{"compound": "TaRh₂Al", "space_group": "I4/mmm", "method": "mBEEF", "density of states N(E) averaged over approximately EF ± 0.2 eV [states/eV per atom]": 0.391, "average Fermi velocity [10⁵ m/s]": 3.585}
{"compound": "FeCo₂Ga", "space_group": "Fm3̄m", "system": "(110) surface, 8.0 Å slab", "method": "r2SCAN meta-GGA", "density of states N(E) averaged over approximately EF ± 0.2 eV [states/eV per atom]": 0.426, "highest spin magnetic moment among all atomic sites [μB]": 3.079}
{"compound": "Mg₃La", "space_group": "P6₃/mmc", "system": "(0001) surface, 5.2 Å slab", "method": "sX-LDA", "density of states N(E) averaged over approximately EF ± 0.2 eV [states/eV per atom]": 1.100}
{"compound": "SnAs", "space_group": "P63/mmc", "system": "(10-10) surface, 6.9 Å film", "method": "PBEsol+D3(BJ)", "remark": "doubtful", "density of states N(E) averaged over approximately EF ± 0.2 eV [states/eV per atom]": 0.405}